With HSE06 on r²SCAN+rVV10 geometries, we obtain for rock salt Ga0.75Sc0.25N with Gd on 12.5% of the cation sites (stress-free, one quasi-random Ga30Sc12Gd6N48 cell) (remark: the same calculation in r2SCAN+rVV10 missed its lab check) an energy relative to the wurtzite phase of 427.9 meV per formula unit. With scalar-relativistic r²SCAN, we obtain for a pair of neutral Sb and La atoms in vacuum (lowest-energy electronic state found) an energy of the next electron configuration found above the lowest (1.1 Å apart) of 0.61 eV, an energy of the next electron configuration found above the lowest (1.2 Å apart) of 0.70 eV, an energy of the next electron configuration found above the lowest (1.3 Å apart) of 0.66 eV, an energy of the next electron configuration found above the lowest (1.4 Å apart) of 0.53 eV, an energy of the next electron configuration found above the lowest (1.5 Å apart) of 0.29 eV and an energy of the next electron configuration found above the lowest (1.6 Å apart) of 0.19 eV. With ωB97M-V//ωB97X-D3(BJ), we obtain for the gas-phase dissociation AlH(nPr)⁻ → AlH + nPr⁻ (remark: not checked against measurements) a dissociation energy at 0 K of 2.75 eV. Calculations on one N2 molecule in porous organosilicate glass (SiCOH) with a CH3:Si ratio of 2:3 (Si27C18O45H54 model) (lowest-energy interstitial site of one cell, centre 2.84 Å from the nearest pristine host atom, shortest contact with the host N···H 2.73 Å) with r²SCAN on r²SCAN+rVV10 geometries (remark: not checked against measurements; the glass is a bond-switching model) yield a solution energy (from the free gas, negative if bound) of -0.04 eV. With LDA, we obtain for wurtzite-type GaN with scandium substituted on 25% of the cation sites (stress-free, single Ga36Sc12N48 special quasirandom structure, collective polarization reversal through the hexagonal-BN-like intermediate) (remark: the same calculation in r2SCAN+rVV10 missed its lab check; real films switch at far lower fields) an intrinsic coercive field from the path's steepest slope (forward) of 24.3 MV/cm and an intrinsic coercive field from the path's steepest slope (backward) of 24.1 MV/cm. With RPBE on r²SCAN geometries, we obtain for Ti on Cu's site at the top of the slip by 1/6[11-2] on (111) in Cu (Fm-3m) (remark: not checked against measurements) a segregation energy (on the site nearest the fault plane, negative if bound) of -0.024 eV. Calculations on a Ga atom (bonded to 4 As at 2.48 to 2.49 Å; 9.1 Å into the In0.5Ga0.5As from the interface) in a stack of In0.5Ga0.5As(110)–Al2O3 interface structure with r²SCAN ΔSCF on HSE06 geometries (remark: atoms' shifts narrowly missed their lab check; one small model of the interface; the alloy is an ordered stand-in) yield a core-level Ga 2p binding-energy shift (relative to the mean line inside the In0.5Ga0.5As) of 0.01 eV. With RPBE, we obtain for Ta_Ni at the Σ3 (112)[1-10] STGB in CsCl-type NiAl (solute coverage of one atom per 0.80 nm²) (remark: not checked against measurements) a segregation energy from a substitutional site in bulk NiAl (negative if bound) (most stable site) of -0.82 eV. Calculations on the reaction RhCp(CO)2* → Rh(cyclo[CCHCHCHCH])(CO)2* + H* on Rh(111) precovered with 1.9 (Cp) per nm² (1.57 nm² cell) with harmonic transition-state theory on r²SCAN+rVV10//rev-vdW-DF2 (remark: the same calculation in rev-vdW-DF2 missed its lab check on clean surfaces' barriers; the slab's lower magnetic state isn't used; may be too fast, as any rise to the separated fragments isn't counted) yield a log10 of the forward rate constant in s⁻¹ (200 °C) of 6.8, a log10 of the forward rate constant in s⁻¹ (300 °C) of 7.8, a log10 of the forward rate constant in s⁻¹ (400 °C) of 8.5 and a log10 of the reaction probability per collision from the gas (300 °C, if the layer doesn't block it) of 0.0. With HSE06-D3(BJ) on r²SCAN+rVV10 geometries, we obtain for one Kr atom on free-standing monolayer h-BN with a four-atom hole (one N and its three neighbours) whose 6 rim atoms are replaced by O (at the penetration transition state) a computed gap between the filled and empty levels at Γ (in a periodic sheet of 68 atoms) of 5.86 eV. With transition-state theory on rev-vdW-DF2//r²SCAN+rVV10, we obtain for the reaction H(g) + CH3* → CH4(g) (abstraction by a radical) at a surface C atom on 4H-SiC(000-1) slab with the remaining surface sites capped by H atoms (an adjacent carbon terminated by hydrogen, lateral cell area 0.98 nm²) (remark: r2SCAN+rVV10 missed its lab check on barriers) a log10 of the rate of crossing the barrier in s⁻¹ (from the gas at 1 Torr, per free site, 1100 °C) of 2.2, a log10 of the rate of crossing the barrier in s⁻¹ (from the gas at 1 Torr, per free site, 1350 °C) of 2.7 and a log10 of the rate of crossing the barrier in s⁻¹ (from the gas at 1 Torr, per free site, 1600 °C) of 3.1. Calculations on a metal with a share of the trapped electrons at interstitial H (charge -1; with two electrons trapped on metals) in amorphous oxide with a metal composition of In:Ga:Zn = 2:1:3 with HSE06 ΔSCF on r²SCAN geometries (remark: not checked against measurements; a learned potential made the glass; without the cell's charged background, about 0.2 eV higher per unit of positive charge; some sites may ionize in a larger cell; most sites include a lasting rearrangement of the glass; most sites are probably less stable than at charge +1) yield a core-level In 3d binding-energy shift (relative to its element's mean in the defect-free film, mean over 6 sites where that is In) of -0.31 eV, a core-level In 3d binding-energy shift (relative to its element's mean in the defect-free film, lowest of 6 sites where that is In) of -0.76 eV and a core-level In 3d binding-energy shift (relative to its element's mean in the defect-free film, highest of 6 sites where that is In) of 0.18 eV. With rev-vdW-DF2, we obtain for Cl in place of one Rh atom 2.3 Å below the Al/Rh-terminated RhAl(110) surface (remark: metastable, as the impurity lies over 1 eV lower away from the site) a height of Cl above the clean surface's top atoms of -1.49 Å, a displacement of Cl from the lattice site of 0.76 Å, a distance from Cl to the nearest Al of 2.55 Å, a distance from Cl to the nearest Rh of 2.55 Å, a Bader charge of Cl of -0.90 e and a largest displacement of a host atom of 0.48 Å. With PBEsol ΔSCF on r²SCAN+rVV10 geometries, we obtain for a surface Ti atom (bonded to H and 8 Si, and to Si of the adsorbate; 0.1 Å above the adsorbate-free surface's top heavy atom) beside intact adsorbed SiH2Cl2 on clean C54 TiSi2(001) surface (surface concentration Γ = 0.64 nm⁻²) (remark: its lab check passed, but had no case like this; the thin slab distorts; the surface is metastable, as it has a lower form; at best metastable, as a reacted form is lower) a core-level Ti 2p3/2 binding-energy shift (relative to the substrate's own line) of 0.49 eV. With optB88-vdW//rev-vdW-DF2, we obtain for the reaction TaCp(CO)4(g) + 3/2 [AlCl3]2(g) + 5 H2(g) → Al3Ta(s) + CpH(g) + 4 CO(g) + 9 HCl(g) (remark: this method missed its lab check, putting depositions too far uphill) an electronic reaction energy of 14.51 eV, a reaction free energy with each gas at 1 bar (200 °C) of 9.72 eV, a reaction free energy with each gas at 1 bar (300 °C) of 8.77 eV and a reaction free energy with each gas at 1 bar (400 °C) of 7.83 eV. With LAK on r²SCAN geometries, we obtain for an O atom (bonded to 4 In; 3.38 Å from the defect) at interstitial H (charge +1; as a hydroxyl; nearest metals In at 2.5 Å, In at 2.6 Å, In at 2.7 Å, In at 2.9 Å and In at 3.1 Å) in amorphous In-Ga-Zn oxide (In:Ga:Zn = 10:1:1) (remark: such values missed their lab check; a learned potential made the glass; includes a lasting rearrangement of the glass) a quadrupole coupling C_Q of ¹⁷O of 0.91 MHz. With PBEsol, we obtain for N atoms randomly occupying interstitial sites in RuAl (Pm-3m) (2.8 for every 100 atomic sites of the perfect crystal) a typical distance from N to the nearest N of 5.44 Å, a typical distance from N to the nearest Al of 1.83 Å, a typical distance from N to the nearest Ru of 2.09 Å, a typical distance from Al to the nearest Al of 2.95 Å, a typical distance from Al to the nearest Ru of 2.56 Å and a typical distance from Ru to the nearest Ru of 2.94 Å. With ωB97M-V//r²SCAN+rVV10, we obtain for the reaction SiH2* → Si* + H2(g) (elimination from an adsorbed fragment; the group's H leaves with one of its own H atoms) bridging neighbouring atoms of two dimers in one row (Ge and Ge) on otherwise hydrogen-covered germanium (001)-(2×1) surface (2.56 nm² simulation cell) (remark: not checked against measurements) a reaction energy (to the separated products) of 1.38 eV, a reaction energy (to the adsorbed products, before desorption) of 1.35 eV and a desorption energy of the gaseous product of 0.03 eV. With r²SCAN, we obtain for an O atom (bonded to 2 In, 1 Ga and 1 Zn; 3.40 Å from the defect) at interstitial H (charge -1; as H on metal; nearest metals In at 1.7 Å, In at 2.1 Å, Zn at 2.9 Å, Ga at 3.0 Å and In at 3.1 Å) in amorphous oxide with a metal composition of In:Ga:Zn = 4:2:3 (remark: not checked against measurements; a learned potential made the glass; usually not the lowest form at this charge; without the cell's charged background, about 0.2 eV higher per unit of positive charge; with the core hole its sign may differ) an initial-state O 1s binding-energy shift (relative to its element's mean in the defect-free film) of 0.13 eV and an initial-state O 1s binding-energy shift (relative to the same atom without the defect) of 0.02 eV. Calculations on t-Hf0.5Zr0.5O2 (space group P42/nmc) with uncompensated vacancies on 6.25% of the O sublattice (stress-free, Hf16Zr16O60 SQS supercell, one configuration) with HSE06 (remark: not checked against measurements) yield a computed band gap (counting any defect levels) of 1.50 eV. With ωB97M-V/SMD//B3LYP-D4 with 12 explicit outer waters, we obtain for the aqueous [Ga(H3SiO4)(H2O)5]²⁺ ion (octahedral, singlet, ligand bound by 1 O, protonated at O ×3; ligand, in any protonation state: silicate) a total intrinsic atomic orbital charge on the outer waters of 0.82 e. With r²SCAN+rVV10, we obtain for one Cu atom on a free-standing trigonal-prismatic (1H) MoTe2 monolayer lacking one Te atom in the upper face and the Te atom directly beneath it (transition state for permeation through the layer) a distance from the sheet's mid-plane of 0.00 Å, a Bader charge of Cu of -0.16 e, a Hirshfeld moment of Cu of 0.06 μB, a net spin moment of 1 μB, a shortest Cu-Mo distance of 2.40 Å and a shortest Cu-Te distance of 2.69 Å. Calculations on the gas-phase reaction WF6(PMe3) → WF6 + PMe3 with CCSD(T)//PBE0-D3(BJ) yield a bond dissociation enthalpy at 298 K of 51.1 kJ/mol. With rev-vdW-DF2, we obtain for the dissociation of cyclo[CH2CH2CH2CH2CH]* into cyclo[CH2CH2CH2CHCH]* and H* on Sc/Si-terminated ScSi(010) (c < a < b setting) (remark: this method missed its lab check; the program warned about an electronic state) an activation barrier from the adsorbed reactant of 0.73 eV.